First-principles data

DD-r²SCAN predicts that a zinc dopant on an aluminum site (Zn_Al) in AlAs (aluminium arsenide) (minimum-energy configuration at every charge state) (remark: not checked against measurements) has a one third of the trace of the isotropic elastic dipole tensor, Tr(P)/3, in the -1 charge state with the Fermi energy at the valence-band edge (positive if the defect expands the lattice) of 0.2 eV.

DD-r²SCAN predicts that a silicon dopant on a phosphorus site (Si_P) in GaP (gallium monophosphide) (minimum-energy configuration at every charge state) (remark: not checked against measurements) has a one third of the trace of the isotropic elastic dipole tensor, Tr(P)/3, in the -1 charge state with the Fermi energy at the valence-band edge (positive if the defect expands the lattice) of 2.2 eV.

HSE gives the molybdenum interstitial (Moᵢ) in GaAs (gallium monoarsenide) (in the energetically most favorable arrangement on its migration route) (remark: the same calculation in r2SCAN missed its lab check) an isotropic elastic dipole in charge state 0 (positive for lattice expansion) of 2.8 eV.

HSE predicts that Bi on Zn's site in ZnTe (F-43m) (in its lowest form at each charge) (remark: not checked against measurements) has a one third of the trace of the isotropic elastic dipole tensor, Tr(P)/3, in the +1 charge state with the Fermi energy at the valence-band edge (positive if the defect expands the lattice) of 9.4 eV.